tetragonal PbRbI2Br (P4/mmm) (P = 1.5 GPa) was studied in LDA, where its computed band gap equals 0.98 eV.
Ge7Si3 (R3m) (+1.5% biaxial strain in the (0001) plane) was studied in HSE06, where its computed band gap equals 0.76 eV.